Computed values

With PET-OMat-S (machine-learned potential), we obtain for rhombohedral InAl3P2Sb2 (R3m, #160) a volume of 26.7 Å³ per atom. Calculations on trigonal SrIn2H2 (P-3m1, #164) with HSEsol yield a bulk modulus of 42 GPa.